With r2SCAN, we obtain for the (010) surface plane of ordered In0.5Ga0.5P (Pmc21) (13.9 Å slab) a surface energy of 0.72 J/m2.
With vdW-DF-C09, we obtain for the (0001) surface plane of Ca2IrZn6 (P-3m1) (11.9 Å slab) (remark: doubtful: it includes the strain energy of another functional's geometry) a surface energy of 1.39 J/m2.
With PBEsol, we obtain for the (101) surface of Y6In3O2 (I4/mmm) (4.6 Å film) a surface energy of 1.02 J/m2.
With r2SCAN+rVV10+SOC, we obtain for the (110) surface plane of Ba8Pt3Pd2 (C2/m) (22.9 Å slab) (remark: doubtful: it includes the strain energy of another functional's geometry) a surface energy of 0.54 J/m2.
Calculations on the (11-20) surface of ScO (R-3m) (6.6 Å film) with HSE06 (remark: doubtful: it includes the strain energy of another functional's geometry) yield a surface energy of 1.07 J/m2.
Calculations on the (100) surface of LiAgMoO4 (I-4) (10.1 Å film) with PET-MAD-S 1.6 (machine-learned potential) yield a surface energy of 0.33 J/m2.
Calculations on the (010) surface plane of YAgSnTe3 (P21/m) (8.5 Å slab) with HSE06 yield a surface energy of 0.31 J/m2.
Calculations on the (100) surface plane of CaZnGa3 (I-4m2) (6.2 Å slab) with PBEsol yield a surface energy of 1.01 J/m2.
Calculations on the (010) surface plane of CsAgS3 (C2/c) (12.9 Å slab) with PBEsol yield a surface energy of 0.21 J/m2.
With HSE06, we obtain for the (111) surface plane of L12 Mn3Sb (4.3 Å slab) (remark: doubtful: it includes the strain energy of another functional's geometry) a surface energy of 1.04 J/m2.
With optB88-vdW, we obtain for the (010) surface plane of LiC2HO2 (P-1) (4.7 Å slab) a surface energy of 0.44 J/m2.
As measured, Pt (Fm-3m) has a mean surface energy of 2.28 J/m² (solid at melting point). Calculations on the (0001) surface plane of platinum (Pt) (P63/mmc) (11.5 Å slab) with HSE06 (remark: doubtful: it includes the strain energy of another functional's geometry) yield a surface energy of 1.44 J/m2.
With r2SCAN+SOC, we obtain for the (101) surface plane of PtPd2Al (I4/mcm) (4.4 Å slab) (remark: doubtful: it includes the strain energy of another functional's geometry) a surface energy of 1.65 J/m2.
Calculations on the (001) surface plane of SrCuO4 (P-1) (12.2 Å slab) with r2SCAN yield a surface energy of 0.66 J/m2.
Calculations on the (001) surface plane of TaNiGe (Pnma) (3.6 Å slab) with PBEsol yield a surface energy of 2.35 J/m2.
Calculations on the (010) surface of Ag7Cu3 (Amm2) (7.9 Å film) with BEEF-vdW (remark: doubtful: it includes the strain energy of another functional's geometry) yield a surface energy of 0.86 J/m2.
Calculations on the (0001) surface plane of Ni3Au2In2 (R-3m) (6.7 Å slab) with PBEsol yield a surface energy of 1.34 J/m2.
With PBEsol, we obtain for the (010) surface plane of Y2CoMnO6 (P21/c) (11.1 Å slab) a surface energy of 1.27 J/m2.
Calculations on the (110) surface plane of Nb3W4Mo (P4mm) (4.5 Å slab) with r2SCAN yield a surface energy of 2.95 J/m2.
With PBEsol, we obtain for the (010) surface plane of Sc2V2O7 (C2/m) (4.4 Å slab) a surface energy of 1.42 J/m2.
Calculations on the (11-20) surface plane of KCaSbI6 (P312) (15.7 Å slab) with AM05 (remark: doubtful: it includes the strain energy of another functional's geometry) yield a surface energy of 0.14 J/m2.
Calculations on the (11-20) surface plane of W2RuNi2Si4 (P3m1) (3.9 Å slab) with HISS (remark: doubtful: it includes the strain energy of another functional's geometry) yield a surface energy of 2.01 J/m2.
With HISS, we obtain for the (110) surface plane of magnesium metasilicate post-perovskite (10.3 Å slab) (remark: doubtful: it includes the strain energy of another functional's geometry) a surface energy of 1.63 J/m2.
Calculations on the (110) surface plane of Mo4Cr5 (I4/mmm) (18.9 Å slab) with r2SCAN yield a surface energy of 2.91 J/m2.